r2SCAN gives the (041) surface of Gd2RuB6 (Pbam) (ending in B over 2 B) a B surface-atom displacement along the outward normal, referenced to the slab center of -0.25 Å.
r2SCAN predicts that a (11-20) slab of wurtzite gallium arsenide (P6_3mc) (top layer GaAs, then GaAs) has a Ga surface-atom displacement along the outward normal, referenced to the slab center of -0.46 Å and an As surface-atom displacement along the outward normal, referenced to the slab center of 0.20 Å.
r2SCAN gives a (001) slab of monoclinic Na3In(PO4)2 (C2/m) (top layer a half layer of Na, then O) a Na surface-atom displacement along the outward normal, referenced to the slab center of -0.26 Å.
r2SCAN+rVV10 predicts that a (001) slab of monoclinic TcSbO2F8 (P2_1/c) (top layer a half layer of F, then a half layer of F, O, F and TcF2) has a F surface-atom displacement along the outward normal, referenced to the slab center of -0.04 Å.
r2SCAN gives a (110) slab of orthorhombic LaPt (Cmcm) (top layer La, then Pt) a La surface-atom displacement along the outward normal, referenced to the slab center of -0.17 Å.
r2SCAN gives the (001) surface of Pt2NiGe (Fmmm) (ending in half a plane of Pt over Ge) a Pt surface-atom displacement along the outward normal, referenced to the slab center of -0.29 Å.
r2SCAN predicts that a (10-14) slab of hexagonal CaGaSn (P6_3/mmc) (top layer Ga, then Sn) has a Ga surface-atom displacement along the outward normal, referenced to the slab center of -0.68 Å.
r2SCAN predicts that a (211) slab of cubic Zr3Zn (Pm-3n) (top layer Zr, then ZrZn) has a Zr surface-atom displacement along the outward normal, referenced to the slab center of -0.21 Å.
r2SCAN gives the (10-11) surface of SrAs2O6 (P63/mcm) (ending in O over O and As) an O surface-atom displacement along the outward normal, referenced to the slab center of 0.29 Å.
r2SCAN+U gives the (01-12) surface of Mn3CrO6 (R-3) (ending in O over O and Mn) an O surface-atom displacement along the outward normal, referenced to the slab center of -0.12 Å.
r2SCAN predicts that a (100) slab of A15 Ta3Au (top layer a half layer of Ta, then Ta2Au) has a Ta surface-atom displacement along the outward normal, referenced to the slab center of -0.19 Å.
r2SCAN predicts that a (0001) slab of trigonal Ba6PdCu (P-31c) (top layer a half layer of Cu, then 3 Ba) has a Cu surface-atom displacement along the outward normal, referenced to the slab center of -0.12 Å.
r2SCAN gives a (100) slab of orthorhombic HoRu2SiC (Cmcm) (top layer HoRu2SiC, then HoRu2SiC) a Ho surface-atom displacement along the outward normal, referenced to the slab center of -0.32 Å, a Ru surface-atom displacement along the outward normal, referenced to the slab center of -0.01 Å, a Si surface-atom displacement along the outward normal, referenced to the slab center of 0.00 Å and a C surface-atom displacement along the outward normal, referenced to the slab center of 0.02 Å.
r2SCAN predicts that a (0001) slab of β-divanadium nitride (P-31m) (top layer a half layer of N, then 3 V) has a N surface-atom displacement along the outward normal, referenced to the slab center of -0.28 Å.
r2SCAN gives a (01-12) slab of rhombohedral HfTi2C2 (R-3m) (top layer Ti, then C) a Ti surface-atom displacement along the outward normal, referenced to the slab center of -0.36 Å.
r2SCAN predicts that a (10-1) slab of monoclinic strontium selenite (SrSeO3) (P2_1/m) (top layer Se, then 2 O) has a Se surface-atom displacement along the outward normal, referenced to the slab center of 0.11 Å.
r2SCAN gives the (101) surface of Dy2Ni2Al (Immm) (ending in half a plane of Ni over Dy) a Ni surface-atom displacement along the outward normal, referenced to the slab center of -0.32 Å.
r2SCAN predicts that a (110) slab of cubic PtSbSe (P2_13) (top layer Se, then Pt2SbSe) has a Se surface-atom displacement along the outward normal, referenced to the slab center of -0.05 Å.
r2SCAN gives a (110) slab of cubic YPt2 (Fd-3m) (top layer a half layer of Pt, then YPt) a Pt surface-atom displacement along the outward normal, referenced to the slab center of -0.22 Å.
r2SCAN predicts that the (211) surface of Th2Tl (I4/mcm) (ending in Tl over Th) has a Tl surface-atom displacement along the outward normal, referenced to the slab center of 0.12 Å.
r2SCAN gives a (100) slab of cubic Zn4B6O12Se (I-43m) (top layer a half layer of B, then 2 Zn) a B surface-atom displacement along the outward normal, referenced to the slab center of 0.43 Å.
r2SCAN gives a (110) slab of orthorhombic Ti4C3O (Cmmm) (top layer a half layer of CO, then 2 Ti) a C surface-atom displacement along the outward normal, referenced to the slab center of -0.21 Å and an O surface-atom displacement along the outward normal, referenced to the slab center of -0.26 Å.
r2SCAN gives a (001) slab of orthorhombic Mg5ZrPd6 (Immm) (top layer Mg2Pd2, then MgZrPd2) a Pd surface-atom displacement along the outward normal, referenced to the slab center of -0.14 Å and a Mg surface-atom displacement along the outward normal, referenced to the slab center of 0.07 Å.
r2SCAN+rVV10 predicts that the (10-1) surface of Er(OH)2Cl (P21/m) (ending in Cl (out of OCl) over Er, O (out of OCl) and H) has a Cl surface-atom displacement along the outward normal, referenced to the slab center of -0.05 Å.
r2SCAN gives a (021) slab of monoclinic Fe6Ge5 (C2/m) (top layer Ge (out of 3 Ge), then 2 Ge (out of 3 Ge) and 2 Fe) a Ge surface-atom displacement along the outward normal, referenced to the slab center of 0.09 Å.
r2SCAN+rVV10 predicts that a (100) slab of monoclinic BaSnSiSe4 (P2_1/m) (top layer 2 Se, then Si) has a Se surface-atom displacement along the outward normal, referenced to the slab center of -0.02 Å.
r2SCAN predicts that a (001) slab of orthorhombic ZnPt3O6 (Cmmm) (top layer a half layer of Pt2O2, then ZnPtO4) has a Pt surface-atom displacement along the outward normal, referenced to the slab center of -0.40 Å and an O surface-atom displacement along the outward normal, referenced to the slab center of 0.28 Å.
r2SCAN gives the (21-34) surface of Tm6ReO12 (R-3) (ending in Tm6ReO12 over Tm6ReO12) a Re surface-atom displacement along the outward normal, referenced to the slab center of -0.17 Å.
r2SCAN+rVV10 gives the (100) surface of alpha-GeSe (Pnma) (ending in Ge over Se) a Ge surface-atom displacement along the outward normal, referenced to the slab center of -0.04 Å.
r2SCAN+rVV10 predicts that the (0001) surface of SnS2 (R-3m) (ending in S over Sn) has a S surface-atom displacement along the outward normal, referenced to the slab center of 0.00 Å.
r2SCAN predicts that a (101) slab of tetragonal ScRh2Si2 (I4/mmm) (top layer a half layer of Sc, then Rh) has a Sc surface-atom displacement along the outward normal, referenced to the slab center of -0.44 Å.
r2SCAN+rVV10 gives a (12-1) slab of monoclinic barium bromosilicate (Ba5SiO4Br6) (C2/c) (top layer Si, then BaOBr2) a Si surface-atom displacement along the outward normal, referenced to the slab center of -0.76 Å.